Computed values

BaSrTi2O6 (BST50) (space group Fm-3m, no. 225), under uniaxial strain of -4.5% in the [111] direction | BLYP | hole conductivity effective mass (directional harmonic mean): 1.190 mₑ
Pt5Pd3Si8 (space group Pm), at 4.5 GPa | PBEsol | longest center-to-vertex distance in the Pd coordination polyhedron: 2.865 angstrom | volumetric strain: -2.259 %
KLaHf2O6 (space group P4/mmm, no. 123) | r²SCAN+D3(BJ)-ATM | ΔEf: -3.6 eV/atom
Mo3Fe2CoC (space group Fd-3m, no. 227) | PBE | ΔEf: 0.0 eV/atom
wurtzite aluminum phosphide | rSCAN | average volume per atom: 20 Å³ per atom
Co2HfSi2 (space group I4/mmm, no. 139), ε_biax = -0.8% in the (001) plane | PBEsol | mean density of states in a window of roughly ±0.2 eV centred on EF: 0.466 states/eV per atom | strain energy per atom: 1.955 meV atom⁻¹ | half-trace of the in-plane stress tensor (compression negative): -3.067 GPa
Ta4WN5 (space group P-6m2) | LAK | mean density of states in a window of roughly ±0.2 eV centred on EF: 0.219 states/eV per atom
Rb2Cr2O3F2 (space group Cm, no. 8) | r²SCAN | magnetization M: 0.0 μ_B/atom